DFT results

scalar-relativistic CCSD(T) predicts that the niobium–osmium neutral-atom pair in isolation (lowest-energy state found, with respect to the isolated atoms) (remark: not checked against measurements; lacks spin-orbit coupling, which matters here) has a potential energy of interaction with the atoms 1.1 Å apart of 131.9 eV, a potential energy of interaction with the atoms 1.2 Å apart of 77.17 eV, a potential energy of interaction with the atoms 1.3 Å apart of 43.44 eV, a potential energy of interaction with the atoms 1.4 Å apart of 22.63 eV, a potential energy of interaction with the atoms 1.5 Å apart of 9.937 eV and a potential energy of interaction with the atoms 1.6 Å apart of 2.351 eV.
PBEsol (partly with r2SCAN force constants) + T-matrix and Boltzmann transport predicts that the $\mathrm{Y_{Zn}}$ defect in ZnInGaO$_4$ [R3m] (orientationally averaged, ordered configuration, 1×10²⁰ cm⁻³ defects in the +1 charge state, without scattering by free carriers) (remark: the same calculation in r2SCAN missed its lab check on dopants that give free carriers; the defect's scattering is probably a little low; the real, disordered material conducts heat much less well) has a lattice thermal conductivity κ$_L$ at 300 K including only the force-constant perturbation of the defect of 20.2 W/m·K.